Calculated properties

PBE+D3(BJ) run on Ga3In3Se4Te2 (space group No. 8) finished: average spacing between adjacent layers = 8.245 Å
r2SCAN+D3(BJ) run on ordered Sb2Se1.5Te1.5 (space group No. 6) finished: average spacing between adjacent layers = 9.987 Å